W₃Mn₃B₄ (space group Amm2, no. 38) was studied in PW91, where its net magnetic moment equals 0.53 μB per atom. Within vdW-DF-C09, IrCo₂Ga₃ (space group P4/mmm, no. 123) is found to have a net magnetic moment of 0.08 μB per atom. V₃Fe₃Co₂ (space group P4̄m2, no. 115) was studied in LDA, where its net magnetic moment equals 0.96 μB per atom. Within PW91, La₄Mn₃CoSi₄ (space group Pmm2, no. 25) is found to have a net magnetic moment of 0.36 μB per atom. Within PBE, Fe₁₃Co₃ (space group P4/mmm, no. 123) (+3% biaxial strain in the (001) plane) is found to have a net magnetic moment of 2.40 μB per atom. Within WC, Cu₂MnSn (space group Cmcm, no. 63) (-2.25% biaxial strain in the (100) plane) is found to have a net magnetic moment of 0.88 μB per atom. Experimentally, unstrained Cu2MnSn (L2_1, Fm-3m) has a saturation moment per atom of 1.03 μB. Li₂Ni₃VO₈ (space group P2/c, no. 13) was studied in r2SCAN, where its net magnetic moment equals 0.21 μB per atom. Mg₄MnN₄ (space group P4̄3m, no. 215) was studied in r2SCAN (remark: doubtful), where its net magnetic moment equals 0.33 μB per atom. Within PBE+U, LiTi₂VF₁₁ (space group C2/m, no. 12) is found to have a net magnetic moment of 0.20 μB per atom. W2Fe4ZnSn (space group R-3m) (spins ferromagnetic) was studied in r2SCAN, where its net magnetic moment equals 0.81 μB per atom. MnCuTi₂O₆ (space group R3, no. 146) was studied in LDA, where its net magnetic moment equals 0.40 μB per atom. Ba₃Sr₃Mn₂N₆ (space group P6̄, no. 174) (+1.5% biaxial strain in the (0001) plane) was studied in revPBE, where its net magnetic moment equals 0.15 μB per atom.